We ran MACE-MPA-0 (machine-learned potential) on RbScC2S6 (space group R-3) (remark: doubtful: it relaxed to a cell whose proportions differ from the given one's by over 8%) and found that its G$_{Hill}$ is 7.05 GPa, its Hill-averaged Young's modulus is 19.43 GPa, its C$_{11}$ is 36.84 GPa, its C$_{12}$ is 21.70 GPa, its C$_{13}$ is 19.96 GPa and its C$_{33}$ is 43.03 GPa.
When RbLiZnO2 (space group C2/m) is calculated with MACE-MPA-0 (machine-learned potential), the G$_{Hill}$ is 18.43 GPa, the Hill-averaged Young's modulus is 49.01 GPa, the Poisson's ratio (Voigt–Reuss–Hill average) is 0.329, the longitudinal sound velocity v$_{l}$ (polycrystalline) is 4.076 km s⁻¹, the isotropic aggregate V$_{S}$ is 2.056 km s⁻¹ and the Debye temperature derived from elastic moduli is 281.8 K.
When ZnAuMo (space group P4mm, tetragonal) is calculated with PET-OMAD-S (machine-learned potential), the G$_{Hill}$ is 53.50 GPa, the Hill-averaged Young's modulus is 145.6 GPa, the C$_{11}$ is 282.9 GPa, the C$_{12}$ is 144.3 GPa, the C$_{13}$ is 140.6 GPa and the C$_{33}$ is 189.7 GPa.
When NiLi7 (space group Fm-3m) is calculated with PET-OMat-S (machine-learned potential), the G$_{Hill}$ is 7.86 GPa, the Hill-averaged Young's modulus is 21.46 GPa, the C$_{11}$ is 30.01 GPa, the C$_{12}$ is 24.79 GPa, the C$_{44}$ is 15.75 GPa and the Poisson's ratio (Voigt–Reuss–Hill average) is 0.365.
We ran PET-OMat-S (machine-learned potential) on IrRuLa$_{4}$ (space group Cmmm, orthorhombic) and found that its G$_{Hill}$ is 17.57 GPa, its Hill-averaged Young's modulus is 47.55 GPa, its Poisson's ratio (Voigt–Reuss–Hill average) is 0.353, its longitudinal sound velocity v$_{l}$ (polycrystalline) is 3.305 km s⁻¹, its isotropic aggregate V$_{S}$ is 1.574 km s⁻¹ and its Debye temperature derived from elastic moduli is 164.1 K.
We ran rVV10 on Ge2InSbSe5 (space group R3m) and found that its G$_{Hill}$ is 12.64 GPa, its Hill-averaged Young's modulus is 34.00 GPa, its C$_{11}$ is 70.27 GPa, its C$_{12}$ is 33.23 GPa, its C$_{13}$ is 23.04 GPa and its C$_{33}$ is 42.89 GPa.
We ran PBEsol on BiAlF6 (space group R-3) and found that its G$_{Hill}$ is 21.79 GPa, its Hill-averaged Young's modulus is 42.53 GPa, its C$_{11}$ is 37.95 GPa, its C$_{12}$ is -17.13 GPa and its C$_{13}$ is 12.56 GPa.
We ran PBEsol on Au4SnGe3As4 (space group P1) and found that its G$_{Hill}$ is 31.54 GPa, its Hill-averaged Young's modulus is 82.04 GPa, its highest Gamma-point phonon wavenumber of the calculated cell is 252.7 cm^-1, its E$_{mix}$ (ref. AuSnAs and AuGeAs, both C2) is 7.450 meV per atom, its Poisson's ratio (Voigt–Reuss–Hill average) is 0.301 and its longitudinal sound velocity v$_{l}$ (polycrystalline) is 3.513 km s⁻¹.
When CdZn3S3Se (space group R3m) is calculated with PET-OMat-S+D3(BJ) (machine-learned potential), the G$_{Hill}$ is 26.65 GPa, the Hill-averaged Young's modulus is 70.70 GPa, the C$_{11}$ is 111.4 GPa, the C$_{12}$ is 51.28 GPa, the C$_{13}$ is 41.78 GPa and the C$_{33}$ is 117.5 GPa.
We ran PET-OMat-S (machine-learned potential) on AlAgLaSi$_{2}$ (space group I4mm, tetragonal) and found that its G$_{Hill}$ is 26.37 GPa, its Hill-averaged Young's modulus is 71.36 GPa, its C$_{11}$ is 104.1 GPa, its C$_{12}$ is 72.28 GPa, its C$_{13}$ is 64.10 GPa and its C$_{33}$ is 120.1 GPa.
When Nb$_{4}$Ta$_{4}$VHf (space group P-1, triclinic) is calculated with PET-OMAD-S (machine-learned potential), the G$_{Hill}$ is 27.03 GPa, the Hill-averaged Young's modulus is 76.56 GPa, the highest Gamma-point phonon wavenumber of the calculated cell is 191.1 cm^-1, the E$_{mix}$ (ref. VTa$_{2}$Nb$_{2}$ and HfTa$_{2}$Nb$_{2}$, both C2/m) is -1.104 meV per atom, the Poisson's ratio (Voigt–Reuss–Hill average) is 0.416 and the longitudinal sound velocity v$_{l}$ (polycrystalline) is 3.870 km s⁻¹.
We ran MACE-MPA-0 (machine-learned potential) on Al$_{2}$CO (aluminum monoxycarbide) (space group P-4m2, tetragonal) and found that its G$_{Hill}$ is 92.76 GPa, its Hill-averaged Young's modulus is 236.2 GPa, its C$_{11}$ is 346.2 GPa, its C$_{12}$ is 89.39 GPa, its C$_{13}$ is 122.4 GPa and its C$_{33}$ is 223.4 GPa.
We ran MACE-MPA-0 (machine-learned potential) on Ga$_{2}$Hf$_{6}$C (space group P4/mmm, tetragonal) and found that its G$_{Hill}$ is 72.17 GPa, its Hill-averaged Young's modulus is 184.4 GPa, its C$_{11}$ is 228.4 GPa, its C$_{12}$ is 99.57 GPa, its C$_{13}$ is 103.8 GPa and its C$_{33}$ is 179.7 GPa.
We ran r2SCAN on Zr$_{4}$Si$_{4}$SeS$_{3}$ (space group I4mm, tetragonal) and found that its G$_{Hill}$ is 77.16 GPa, its Hill-averaged Young's modulus is 190.1 GPa, its highest Gamma-point phonon wavenumber of the calculated cell is 388.9 cm^-1, its E$_{mix}$ (ref. ZrSiS and ZrSiSe, both P4/nmm) is 10.62 meV per atom, its Poisson's ratio (Voigt–Reuss–Hill average) is 0.232 and its longitudinal sound velocity v$_{l}$ (polycrystalline) is 6.551 km s⁻¹.
We ran PET-MAD-S 1.6 (machine-learned potential) on MoNAs (space group Cmc21) and found that its G$_{Hill}$ is 137.1 GPa, its Hill-averaged Young's modulus is 339.8 GPa, its Poisson's ratio (Voigt–Reuss–Hill average) is 0.239, its longitudinal sound velocity v$_{l}$ (polycrystalline) is 6.974 km s⁻¹, its isotropic aggregate V$_{S}$ is 4.083 km s⁻¹ and its Debye temperature derived from elastic moduli is 581.6 K.
When BiNa$_{2}$SbSe$_{4}$ (space group P2/m, monoclinic) is calculated with PBEsol, the G$_{Hill}$ is 22.57 GPa, the Hill-averaged Young's modulus is 56.63 GPa, the Poisson's ratio (Voigt–Reuss–Hill average) is 0.254, the longitudinal sound velocity v$_{l}$ (polycrystalline) is 3.511 km s⁻¹ and the isotropic aggregate V$_{S}$ is 2.015 km s⁻¹.
When LaAgF4 (space group P4/mmm) is calculated with PET-MAD-S 1.6 (machine-learned potential), the G$_{Hill}$ is 24.15 GPa, the Hill-averaged Young's modulus is 65.15 GPa, the C$_{11}$ is 137.3 GPa, the C$_{12}$ is 57.38 GPa, the C$_{13}$ is 45.71 GPa and the C$_{33}$ is 90.92 GPa.
When ordered Hf$_{0.25}$Ti$_{0.75}$Sn$_{2}$ (space group P422, tetragonal) is calculated with PET-OMat-S (machine-learned potential), the G$_{Hill}$ is 28.56 GPa, the Hill-averaged Young's modulus is 73.83 GPa, the highest Gamma-point phonon wavenumber of the calculated cell is 242.2 cm^-1, the Poisson's ratio (Voigt–Reuss–Hill average) is 0.292, the longitudinal sound velocity v$_{l}$ (polycrystalline) is 3.599 km s⁻¹ and the isotropic aggregate V$_{S}$ is 1.950 km s⁻¹.
We ran SevenNet-0 (machine-learned potential) on Ag$_{2}$CdSc (space group P4mm, tetragonal) (remark: doubtful: it relaxed to a cell whose proportions differ from the given one's by over 8%) and found that its G$_{Hill}$ is 15.07 GPa, its Hill-averaged Young's modulus is 42.39 GPa, its C$_{11}$ is 82.61 GPa, its C$_{12}$ is 75.42 GPa, its C$_{13}$ is 69.47 GPa and its C$_{33}$ is 88.25 GPa.
When Mg$_{2}$ScTi$_{3}$C$_{2}$Sn$_{2}$ (space group Fmmm, orthorhombic) is calculated with SevenNet-0 (machine-learned potential), the G$_{Hill}$ is 46.74 GPa, the Hill-averaged Young's modulus is 125.6 GPa, the highest Gamma-point phonon wavenumber of the calculated cell is 542.6 cm^-1, the E$_{mix}$ (ref. MgSc$_{2}$CSn and MgTi$_{2}$CSn, both P4/mmm) is 5.183 meV per atom, the Poisson's ratio (Voigt–Reuss–Hill average) is 0.344 and the longitudinal sound velocity v$_{l}$ (polycrystalline) is 6.235 km s⁻¹.
We ran PBEsol on Cs6OSe2 (space group P-3m1) and found that its G$_{Hill}$ is 7.54 GPa, its Hill-averaged Young's modulus is 19.68 GPa, its C$_{11}$ is 30.48 GPa, its C$_{12}$ is 9.63 GPa and its C$_{13}$ is 11.46 GPa.
When SnTl$_{2}$Te (space group I-42d, tetragonal) is calculated with SevenNet-0 (machine-learned potential), the G$_{Hill}$ is 4.22 GPa, the Hill-averaged Young's modulus is 12.14 GPa, the C$_{11}$ is 39.10 GPa, the C$_{12}$ is 31.90 GPa, the C$_{13}$ is 31.11 GPa and the C$_{33}$ is 37.41 GPa.
When GaZnTi$_{2}$ (space group I4/mmm, tetragonal) is calculated with MACE-MPA-0 (machine-learned potential), the G$_{Hill}$ is 63.18 GPa, the Hill-averaged Young's modulus is 161.2 GPa, the C$_{11}$ is 176.7 GPa, the C$_{12}$ is 79.21 GPa, the C$_{13}$ is 99.25 GPa and the C$_{33}$ is 170.1 GPa.
We ran PET-OMAD-S (machine-learned potential) on ZnCa$_{3}$O$_{4}$ (space group Pm-3m, cubic) and found that its G$_{Hill}$ is 75.91 GPa, its Hill-averaged Young's modulus is 188.0 GPa, its highest Gamma-point phonon wavenumber of the calculated cell is 403.2 cm^-1, its Poisson's ratio (Voigt–Reuss–Hill average) is 0.238, its longitudinal sound velocity v$_{l}$ (polycrystalline) is 7.343 km s⁻¹ and its isotropic aggregate V$_{S}$ is 4.303 km s⁻¹.
When TiHf$_{3}$Zr$_{4}$Ge$_{4}$ (space group I-42m, tetragonal) is calculated with PET-MAD-S 1.6 (machine-learned potential), the G$_{Hill}$ is 36.59 GPa, the Hill-averaged Young's modulus is 98.67 GPa, the C$_{11}$ is 190.2 GPa, the C$_{12}$ is 44.03 GPa, the C$_{13}$ is 72.89 GPa and the C$_{33}$ is 227.0 GPa.
We ran MACE-MPA-0 (machine-learned potential) on ordered NiAl$_{0.75}$In$_{1.25}$ (space group P-43m, cubic) and found that its G$_{Hill}$ is 33.51 GPa, its Hill-averaged Young's modulus is 88.20 GPa, its highest Gamma-point phonon wavenumber of the calculated cell is 219.6 cm^-1, its E$_{mix}$ (ref. NiIn$_{2}$ and NiAl$_{2}$, both Fm-3m) is 66.78 meV per atom, its Poisson's ratio (Voigt–Reuss–Hill average) is 0.316 and its longitudinal sound velocity v$_{l}$ (polycrystalline) is 4.311 km s⁻¹.
We ran PET-MAD-S 1.6 (machine-learned potential) on HgNa$_{3}$F$_{6}$ (space group R3, rhombohedral) and found that its G$_{Hill}$ is 14.20 GPa, its Hill-averaged Young's modulus is 38.53 GPa, its C$_{11}$ is 65.95 GPa, its C$_{12}$ is 40.44 GPa, its C$_{13}$ is 36.25 GPa and its C$_{33}$ is 51.58 GPa.
We ran PET-OMAD-S (machine-learned potential) on PbSr$_{3}$S$_{4}$ (space group Pm-3m, cubic) and found that its G$_{Hill}$ is 30.10 GPa, its Hill-averaged Young's modulus is 75.69 GPa, its highest Gamma-point phonon wavenumber of the calculated cell is 210.9 cm^-1, its E$_{mix}$ (ref. PbS and SrS, both Fm-3m) is -10.40 meV per atom, its Poisson's ratio (Voigt–Reuss–Hill average) is 0.258 and its longitudinal sound velocity v$_{l}$ (polycrystalline) is 4.427 km s⁻¹.
We ran SevenNet-l3i5+D3(BJ) (machine-learned potential) on KCsSb$_{2}$O$_{4}$ (space group C2, monoclinic) (remark: doubtful: it relaxed to a cell whose proportions differ from the given one's by over 8%) and found that its G$_{Hill}$ is 10.23 GPa, its Hill-averaged Young's modulus is 26.48 GPa, its highest Gamma-point phonon wavenumber of the calculated cell is 641.4 cm^-1, its E$_{mix}$ (ref. CsSbO$_{2}$ and KSbO$_{2}$, both C2/c) is 24.41 meV per atom, its Poisson's ratio (Voigt–Reuss–Hill average) is 0.295 and its longitudinal sound velocity v$_{l}$ (polycrystalline) is 2.783 km s⁻¹.
When LaOsH6 (space group R-3m) is calculated with MACE-MPA-0 (machine-learned potential) (remark: doubtful: it relaxed to a cell whose proportions differ from the given one's by over 8%), the G$_{Hill}$ is 24.70 GPa, the Hill-averaged Young's modulus is 65.43 GPa, the C$_{11}$ is 130.1 GPa, the C$_{12}$ is 37.74 GPa, the C$_{13}$ is 26.07 GPa and the C$_{33}$ is 120.8 GPa.
When Cu$_{2}$Rh (space group P-62m, hexagonal) is calculated with MACE-MPA-0 (machine-learned potential), the G$_{Hill}$ is 24.67 GPa, the Hill-averaged Young's modulus is 70.31 GPa, the C$_{11}$ is 208.8 GPa, the C$_{12}$ is 148.0 GPa, the C$_{13}$ is 105.0 GPa and the C$_{33}$ is 272.0 GPa.
When Ag10InSn (space group C2/m) is calculated with PET-OMat-S (machine-learned potential), the G$_{Hill}$ is 16.96 GPa, the Hill-averaged Young's modulus is 47.43 GPa, the Poisson's ratio (Voigt–Reuss–Hill average) is 0.399, the longitudinal sound velocity v$_{l}$ (polycrystalline) is 3.219 km s⁻¹, the isotropic aggregate V$_{S}$ is 1.322 km s⁻¹ and the Debye temperature derived from elastic moduli is 167.8 K.